Calculated properties

Task: estimate the MACE-MPA-0 (machine-learned potential) result for LaTaAs2 (R-3m).
Answer: cell volume per atom 22.6 Å³ per atom

Q: What does PET-OMAD-S (machine-learned potential) give for Na3YO3 (Pm-3m, cubic)?
A: The cell volume per atom is 14.2 Å³ per atom.